Computed values

bare Cu(111) versus methylated amorphous SiO2 (SiOCH model) with 2.8 Si-CH3 per nm² and 1.4 OH per nm², initial uptake of bis(acetylacetonato)dicarbonylruthenium with no inhibitor, partial pressure of the precursor: 10 Pa by transition-state theory on r2SCAN+rVV10 (no better than guessing on published processes) (remark: this method missed its lab check on sticking probabilities; first steps on ideal surfaces, not a film's selectivity; one patch of a glass that a learned potential made; the limits are for a further step that takes 1 s or no time; the slab may have a lower form; this approach missed its lab check on selectivity; uptake on Cu(111) may be too high) => lower bound on the orders of magnitude by which uptake is faster on Cu(111) than on SiOCH at 150 °C 10.5, maximum log10 ratio of uptake rates, Cu(111) over SiOCH, at 150 °C (upper bound) 12.1